gaseous SnBrI3, name: bromotriiodotin by PBE0-D3(BJ)//ωB97X-D3(BJ) (remark: not checked against measurements; probably a little low, as the bonds to iodine come out too short) -> vertical electron affinity 1.84 eV, anion vertical detachment energy 3.14 eV
gaseous YF, name: yttrium monofluoride by B2GP-PLYP-D3(BJ)//ωB97X-D3(BJ) (remark: not checked against measurements; spin-contaminated) -> vertical electron affinity 0.13 eV
gaseous Mo(CO)2, name: dicarbonylmolybdenum by ωB97M-V//ωB97X-D3(BJ) (remark: not checked against measurements; a ground state's spin is unsure) -> vertical electron affinity 0.98 eV
gaseous YCl2I, name: dichloroiodoyttrium by ωB97M-V//ωB97X-D3(BJ) (remark: not checked against measurements; probably a little low, as the bonds to iodine come out too short) -> vertical electron affinity 1.43 eV, anion vertical detachment energy 1.68 eV
gaseous CrO2F2, name: difluorodioxochromium by ωB97M-V//ωB97X-D3(BJ) (remark: not checked against measurements; unsure, as CCSD(T) disagrees; the double hybrid and the other functionals disagree) -> vertical electron affinity 3.19 eV, adiabatic electron affinity 3.85 eV, anion vertical detachment energy 4.44 eV
gaseous IrI4, name: iridium tetraiodide by r²SCAN-D4//ωB97X-D3(BJ) (remark: not checked against measurements; probably a little low, as the bonds to iodine come out too short) -> vertical electron affinity 3.02 eV
gaseous FeF3, name: iron trifluoride by CCSD(T)//ωB97X-D3(BJ) (remark: not checked against measurements) -> vertical electron affinity 3.00 eV, adiabatic electron affinity 3.24 eV, anion vertical detachment energy 3.73 eV
gaseous YCp2, name: bis(cyclopentadienyl)yttrium by ωB97M-V//ωB97X-D3(BJ) (remark: not checked against measurements; spin-contaminated) -> vertical electron affinity 0.17 eV, adiabatic electron affinity 0.31 eV, anion vertical detachment energy 0.31 eV
gaseous MoF4(OH), name: tetrafluoro(hydroxo)molybdenum by CCSD(T)//ωB97X-D3(BJ) (remark: not checked against measurements) -> vertical electron affinity 2.32 eV, adiabatic electron affinity 3.00 eV, anion vertical detachment energy 3.56 eV
gaseous TaO, name: tantalum monoxide by CCSD(T)//ωB97X-D3(BJ) (remark: not checked against measurements; includes a large, rough spin-orbit shift) -> vertical electron affinity 0.78 eV, adiabatic electron affinity 0.86 eV, anion vertical detachment energy 0.88 eV
gaseous RuI, name: ruthenium monoiodide by B2GP-PLYP-D3(BJ)//ωB97X-D3(BJ) (remark: not checked against measurements; probably a little low, as the bonds to iodine come out too short) -> vertical electron affinity 1.41 eV
gaseous WOI2, name: diiodooxotungsten by ωB97M-V//ωB97X-D3(BJ) (remark: not checked against measurements; probably a little low, as the bonds to iodine come out too short) -> vertical electron affinity 2.09 eV, anion vertical detachment energy 2.20 eV
gaseous CrS2, name: chromium disulfide by PBE0-D3(BJ)//ωB97X-D3(BJ) (remark: not checked against measurements; the double hybrid and the other functionals disagree) -> vertical electron affinity 3.01 eV, adiabatic electron affinity 3.30 eV
gaseous SeHI, name: hydridoiodoselenium by CCSD(T)//ωB97X-D3(BJ) (remark: not checked against measurements; probably a little low, as the bonds to iodine come out too short) -> vertical electron affinity 0.74 eV, anion vertical detachment energy 2.54 eV
gaseous FeI2(CO), name: carbonyldiiodoiron by r²SCAN-D4//ωB97X-D3(BJ) (remark: not checked against measurements; probably a little low, as the bonds to iodine come out too short) -> vertical electron affinity 2.25 eV, anion vertical detachment energy 3.16 eV
gaseous BiI2, name: bismuth diiodide by B2GP-PLYP-D3(BJ)//ωB97X-D3(BJ) (remark: not checked against measurements; probably a little low, as the bonds to iodine come out too short) -> vertical electron affinity 2.06 eV, anion vertical detachment energy 3.33 eV